Formula & Symmetry & Theory & Result \\
\hline
BaCoSn3 & I4mm & r2SCAN & electrons per atom (filled shells, Ba 5p) 5.9; band centre from the Fermi level (filled shells, Ba 5p) -13.53 eV; electrons per atom (filled shells, Co 3d) 8.1; band centre from the Fermi level (filled shells, Co 3d) -1.35 eV; electrons per atom (filled shells, Sn 5s) 1.6; band centre from the Fermi level (filled shells, Sn 5s) -7.11 eV \\
monoclinic As2 P1 Sb1 & Pm, monoclinic & r²SCAN+rVV10 & resistivity times mean free path along worst axis 217 ×10⁻¹⁶ Ω m² \\
monoclinic Ag3 Sn4 & C2/m, monoclinic & r2SCAN & volume 24.1 Å³ per atom \\
TiPtCu & I4mm & r2SCAN & field gradient Vzz (Ti) -0.72 ×10²¹ V/m²; field gradient's asymmetry (Ti) 0.00; quadrupole coupling size (Ti) 4.30 MHz; highest NQR line (Ti) 0.921 MHz; field gradient Vzz (Cu) -2.05 ×10²¹ V/m²; field gradient's asymmetry (Cu) 0.00 \\
cubic B2 Cu5 Rh5 & F-43m, cubic & r2SCAN & nearest neighbours (Rh–B) 2.13 Å; nearest neighbours (Cu–Cu) 2.44 Å \\
tetragonal Ge1 Mn2 Mo1 N1 & P4/mbm, tetragonal & r2SCAN & electrons per atom (filled shells, Ge 4p) 3.1; band centre from the Fermi level (filled shells, Ge 4p) -4.14 eV; electrons per atom (filled shells, N 2p) 4.2; band centre from the Fermi level (filled shells, N 2p) -6.62 eV \\
triclinic Au1 Ge1 La3 & P-1, triclinic & r2SCAN & resistivity times mean free path along worst axis 42.0 ×10⁻¹⁶ Ω m²; spin polarisation of current 8 % \\
monoclinic Bi1 Ge1 Rb1 S4 & P21/c, monoclinic & r²SCAN + SOC & valence spin splitting 0.00 meV; valence spin splitting coefficient α 0.00 eV Å; conduction spin splitting 0.00 meV; conduction spin splitting coefficient α 0.00 eV Å \\
trigonal Cr2 Fe1 Fr1 O8 & P-3, trigonal & r²SCAN+U & Curie Weiss temperature -21 K \\
orthorhombic Br2 Cl1 Fe1 & Imm2, orthorhombic & r²SCAN+U+rVV10 & mean spins with what they induce (Fe) 5 μB \\
triclinic Bi4 Hg3 Sb2 & P-1, triclinic & r²SCAN+rVV10 & elastic constant (C24) -5.6 GPa; elastic constant (C25) 2.5 GPa; elastic constant (C26) 4.4 GPa; elastic constant (C34) 0.8 GPa; elastic constant (C35) 2.6 GPa; elastic constant (C36) 2.9 GPa \\
monoclinic Pt2 Ru3 V4 & C2/m, monoclinic & r2SCAN & magnetisation 0.20 T; spin polarisation at Fermi level 22 % \\